Formula  Symmetry  Case  Functional  Remark  Calculated band-gap energy [eV]  measured
GeSbSc2  R-3m  -  hybrid DFT (HSE06)  -  0.00  -
NTi2Zn  P6_3/mmc  uniaxially strained by +2.4% along [1-100]  hybrid DFT (HSE06)  -  0.00  -
ordered Ti0.5Zr0.5Ni  Amm2  -  HSEsol+SOC  -  0.00  -
CaGeTe2  Pm  -  DD-PBE0  -  1.15  -
hexagonal niobium disilicide  -  -  HISS  -  0.00  band gap 0 eV (a metal, no gap)
Pt2CuAl5  Pm  -  hybrid DFT (HSE06)  -  0.00  -
CdIn4P4S  R3m  -  DFT (LDA)  -  0.46  -
Pt2S3Se3Zr  P3m1  under an applied pressure of 2 GPa  DFT (LDA)  -  0.00  -
Br4K2NaRb  P2/m  keeping the RbK2NaI4 lattice  DFT (LDA)  -  3.58  -
zinc-blende ZnSe  F-43m  -1.5% uniaxial strain along [001]  PBE0-1/3  -  3.65  unstrained ZnSe (F-43m): band gap 2.8 eV (bulk)
ordered ZnSe0.2Te0.8  I-4  -  DFT (r2SCAN)  -  1.75  -
AlB2N3  Imm2  under an applied pressure of 4 GPa  MN15  -  6.09  -
Ba2Li2CoO2Se2  I4/mmm  -  DFT (r2SCAN)  doubtful: the cell isn't fully relaxed  0.00  -
Br2Fr2K2O  I4/mmm  -  hybrid DFT (HSE06)  -  2.20  -
Li2PbS3  Imm2  keeping the Li2SnS3 lattice  EV93  -  1.35  -
Fe2HfSn  Fm-3m  -  HISS  -  2.16  -
AsHgInSe  R3m  -  hybrid DFT (HSE06)  -  0.19  -
F6LiRbZr  P312  -  PBE0+SOC  -  10.16  -
Zr3Pt  Pm-3n  -  WC  -  0.00  -
Mg3HgS4  Cmmm  +1.8% shear strain between [100] and [010]  DFT (r2SCAN)  -  0.62  -
CdCu2GeSeTe3  Cm  +1.5% biaxial strain in (001), no Poisson relaxation  hybrid DFT (HSE06)  -  0.64  -
CdPbSe4Sn2  C2/m  +3% biaxial strain in (010), no Poisson relaxation  hybrid DFT (HSE06)  -  0.88  -
NbSnZn6  P4/mmm  -  HSEsol+SOC  -  0.00  -
CsH2Pt  Cmcm  -  hybrid DFT (HSE06)  -  0.00  -